When the reaction Zr(CH3COO)4* → Zr(CH3COO)4(g) at the added Zr atom (originally bonded to 6 F) on β-ZrF4(100) with one ZrF4 adunit (1.54 nm² cell) is calculated with rev-vdW-DF2//r²SCAN+rVV10 (remark: not checked against measurements; a state may be metastable), the energy cost of releasing the etch product from the surface into the gas phase is 2.93 eV.
We ran r²SCAN+rVV10 on the reaction Al(N2H4)2* + 3 F* → Al vacancy + AlF3(N2H4)2(g) at a top Al atom (originally bonded to 5 F) on fivefold-coordinated site on the α-AlF3 (01-12) surface (1.92 nm² cell) (remark: not checked against measurements; a state may be metastable) and found that its energy cost of releasing the etch product from the surface into the gas phase is 6.18 eV.